Calculated properties

- Li3N in P6/mmm: AFQMC on cohesion (with the RPA's size correction) cohesive energy from auxiliary-field quantum Monte Carlo 2.90 eV atom⁻¹, relative correlation contribution to the cohesive energy 48.6 %